Simulation summary

Q: What does RPBE on rescaled r2SCAN geometries give for a freestanding 0.7 nm thick membrane with (112) surface orientation, made of Al3Hf (#139) (D0₂₂ structure, 3 atomic layers) (remark: this method missed its lab check on elements' work functions)?
A: The work function is 3.92 eV.

Task: estimate the r2SCAN+rVV10 result for pseudomorphic Mg on clean cubic TaN(100) (1 monolayer) (remark: depends on the slab's thickness, as the crystal is unstable; includes a change of the substrate itself; a soft, vacancy-free slab, unlike the real crystal).
Answer: work function 2.90 eV, shortest distance from the first layer to substrate N 2.38 Å and Bader charge per atom of the first layer 1.27 e

Task: estimate the r2SCAN meta-GGA result for a free-standing 1 nm thick (11-20) film of Ni2Al3 (P-3m1) (5 atomic layers) (remark: this method missed its lab check on elements' work functions).
Answer: work function 4.83 eV

Q: What does PBEsol on rescaled r2SCAN geometries give for a freestanding 0.68 nm thick membrane with (11-20) surface orientation, made of Ru (ruthenium) (#194) (5-atomic-layer slab, ordered O adsorption on the top side at a coverage of 5 × 10¹⁴ atoms/cm²) (remark: this method missed its lab check on elements' work functions)?
A: The work function (mean of the top and bottom faces) is 4.68 eV.

Q: What does rev-vdW-DF2 give for CO adlayer on Al-terminated NiAl(100) (slab area 1.0 × 10⁻¹⁴ cm² per cell) (remark: lies above a mixture of thinner and denser layers in rev-vdW-DF2)?
A: The work function (6.0 per nm²) is 5.23 eV, the mean Bader charge per adsorbate (6.0 per nm²) is -2.64 e, the work function (8.0 per nm²) is 5.30 eV and the mean Bader charge per adsorbate (8.0 per nm²) is -2.28 e.

Q: What does rev-vdW-DF2 give for an adlayer of IrCp on Ir(100) (1.19 nm² cell)?
A: The work function (3.4 per nm²) is 3.84 eV, the mean Bader charge per adsorbate (3.4 per nm²) is 0.06 e, the work function (4.2 per nm²) is 3.93 eV and the mean Bader charge per adsorbate (4.2 per nm²) is 0.03 e.

Task: estimate the PBEsol on rescaled r2SCAN geometries result for a free-standing 0.47 nm diameter [100] nanowire of PtAl2 (Fm-3m) (6 atoms per repeat, as Al4Pt2) (remark: this method missed its lab check on elements' work functions).
Answer: work function 4.35 eV

Q: What does PBEsol on rescaled r2SCAN geometries give for an unsupported Ø 1.49 nm nanowire with [10-10] axial orientation, made of WC (tungsten carbide) (#187) (W42C42 per period, 84 atoms in total) (remark: this method missed its lab check on elements' work functions)?
A: The work function is 4.40 eV.

Q: What does PBEsol on rescaled r2SCAN geometries give for a freestanding 1.18 nm thick membrane with (001) surface orientation, made of W2N (ditungsten nitride) (#141) (18 atomic layers, W termination top and bottom, bulk-truncated d12(W–N) = 0.14 Å) (remark: this method missed its lab check on elements' work functions)?
A: The work function is 4.13 eV.

Task: estimate the r2SCAN+rVV10 result for O-covered Ag(111) at a coverage of 13.9 O atoms/nm², starting from the clean surface (periodic surface cell, 0.86 nm² in area) (remark: a rebuilt layer, which a real surface needn't reach; this method missed its lab check on level shifts).
Answer: work function 5.33 eV and change in work function from the unmodified surface 0.82 eV

Task: estimate the RPBE//r2SCAN+rVV10 result for initially bare Rh(100), after adsorbing 0.9 F per nm² (1.15 nm² cell) (remark: r2SCAN+rVV10 missed its lab check on level shifts).
Answer: work function 5.09 eV and change in work function from the unmodified surface 0.17 eV

Task: estimate the r2SCAN meta-GGA result for a freestanding 0.68 nm thick membrane with (111) surface orientation, made of ScAl (#221) (7-layer slab, Al-terminated on both sides) (remark: this method missed its lab check on elements' work functions).
Answer: work function 4.75 eV

Task: estimate the RPBE on rescaled r2SCAN geometries result for an unsupported Ø 1.28 nm nanowire with [100] axial orientation, made of TiAl (titanium aluminide) (#123) (4-atom-cell indexing, 32-atom axial period of stoichiometry Al16Ti16) (remark: this method missed its lab check on elements' work functions).
Answer: work function 3.67 eV

Task: estimate the PBEsol on rescaled r2SCAN geometries result for a free-standing 1.16 nm diameter [2-1-10] nanowire of Ti (P63/mmc) (18 atoms per repeat) (remark: this method missed its lab check on elements' work functions; partly reconstructed from the ideal cut).
Answer: work function 3.76 eV

Q: What does r2SCAN meta-GGA give for a freestanding 2.99 nm thick membrane with (10-10) surface orientation, made of Pt2Al3 (#164) (25-layer slab, Al-terminated on both sides) (remark: this method missed its lab check on elements' work functions)?
A: The work function is 3.95 eV.

Q: What does r2SCAN+rVV10 give for I-covered Nb(110) at a coverage of 6.5 I atoms/nm², starting from the clean surface (periodic surface cell, 0.92 nm² in area) (remark: this method missed its lab check on level shifts)?
A: The work function is 3.86 eV and the change in work function from the unmodified surface is -0.83 eV.